Computed values

Task: estimate the PET-MAD-S 1.6 (machine-learned potential) result for Mg3ZnSeSTe2 in Pmm2 (1 + 1 superlattice).
Answer: atomic volume 27.7 A^3/atom